Computed values

When Fr₂LiScBr₂Cl₄ (space group I4/mmm) is calculated with GGA-PBEsol, the static dielectric constant κ is 26.3.

When RhSn₂ (space group Fm-3m) (biaxially strained by +2% in the (001) plane, cell otherwise fixed) is calculated with GGA-PBEsol (remark: without LO-TO splitting), the top zone-centre optical mode is 147 1/cm.

We ran r2SCAN meta-GGA on ordered InAs₀.₈Sb₀.₂ (space group R3m) (uniaxial [11-20] strain of -0.75%) and found that its lattice parameter c is 53.80 Å, its ρ is 5.560 g/cm^3, its average nearest-neighbor distance ⟨dNN⟩ is 2.659 Å, its minimum distance from In to its nearest neighbors is 2.634 Å, its maximum first-shell bond length around indium is 2.831 Å and its mean lateral strain ε_lat is 0.226 %.

We ran GGA-PBEsol on Na₂CdBr₄ (space group Cmmm) (remark: doubtful) and found that its hole conductivity effective mass (directional harmonic mean) is 1.864 m0.

We ran HSEsol+SOC on ordered Mg₀.₅Zn₀.₅Ti (space group P4mm) and found that its average volume per atom is 16.9 Å³/atom.

We ran LAK on YSc₂Ga₂N₅ (space group I4/mmm) (remark: doubtful: it includes the strain energy of another functional's geometry) and found that its formation enthalpy is -1.13 eV per atom.

When ordered Sr₀.₅Ca₀.₅O (space group P4/mmm) (at 2 gigapascals) is calculated with GGA-PBEsol (remark: without LO-TO splitting), the top zone-centre optical mode is 387 1/cm.

We ran r2SCAN meta-GGA on SrCu₂O₃ (space group Pmmn) (uniaxial [001] strain of -1.5%) (remark: doubtful: the result may have an error that comes from the set-up or the analysis) and found that its lowest q = 0 optical phonon frequency ν_opt (minus sign if imaginary) is 126.7 1/cm.

When Ti₃GeO₈ (space group P-4m2) is calculated with DFT-LDA (remark: doubtful: it includes the strain energy of another functional's geometry), the formation enthalpy is -3.01 eV per atom.

We ran r2SCAN meta-GGA on KIF₂ (space group P6₃/mmc) and found that its formation enthalpy is -2.04 eV per atom.

When BeHg₃Te₄ (space group I-42m) is calculated with PET-OMAD-S (machine-learned potential), the lowest q = 0 optical phonon frequency ν_opt (minus sign if imaginary) is 21.14 1/cm.

We ran DD-r²SCANH on Ba₂YK₅S₆ (space group C2/m) and found that its calculated lowest direct band-gap energy E_dir is 3.202 eV.

We ran GGA-PBEsol on MoNiGe (space group Pnma) and found that its N(E) within ~0.4 eV of EF is 0.752 states/eV per atom, its VRH shear modulus G is 67.47 GPa, its VRH-averaged elastic modulus E is 184.1 GPa, its VRH Poisson's ratio is 0.364, its longitudinal wave speed cL in a polycrystal is 5.762 km/s and its polycrystalline transverse sound velocity is 2.663 km/s.

When Ba₃LaC₄ (space group I4/mmm) is calculated with HSE06 hybrid DFT, the calculated Eg is 0.00 eV.

When D022 TaAl₃ (biaxially strained by +2% in the (001) plane, cell otherwise fixed) is calculated with EAM (force field), the strain energy per atom is 10.24 meV/atom and the direction-averaged in-plane stress σip (positive for tension) is 4.446 GPa.

We ran BEEF-vdW on Zn3Cd2In2S8 (space group F222) (-3.6% biaxial strain in the (001) plane) and found that its average volume per atom is 23.4 Å³/atom.